Simulation summary

tetragonal Rh2TiSn (space group I4/mmm, no. 139) was studied in r2SCAN meta-GGA, where its formation energy equals -0.78 eV/atom.

Within r2SCAN meta-GGA, SrAu4GaAl8 (space group P4mm) is found to have a formation energy of -0.53 eV/atom.

Within r2SCAN meta-GGA, monoclinic La4NiRh (space group P21/m, no. 11) is found to have a formation energy of -0.38 eV/atom.

trigonal Rb3Ac(AsO4)2 (space group P-3m1, no. 164) was studied in r2SCAN meta-GGA, where its formation energy equals -2.18 eV/atom.